DFT results

ordered K$_{1.5}$Na$_{0.5}$Mo$_{0.5}$W$_{0.5}$O$_4$ (P3m1, #156) | GGA-PBEsol (remark: doubtful: the cell and its end members may not have kept one structure) | E$_{mix}$ (ref. K$_3$NaMo$_2$O$_8$ and K$_3$NaW$_2$O$_8$, both P-3m1) 0.075 meV per atom